[GGA-PBEsol] a-SiO2 terminated by OH at an areal density of 4.1 nm⁻², band of the O-H stretch of weakly hydrogen-bonded OH bonded to Hf and Si (one mode per cell) at the reacting site after the step O-H* + O-Hf(OH)3* → (O)2Hf(OH)2* + H2O (earlier: HfCl4 binds at O-H and loses Cl as HCl, then H2O replaces the grafted group's Cl with OH, releasing HCl (three times)), 1.5 nm² cell (remark: not checked against measurements; one small patch, and a learned potential made the glass; the product may have lower forms): absolute IR intensity A per cell (E-field perpendicular to the surface) = 8.3 km/mol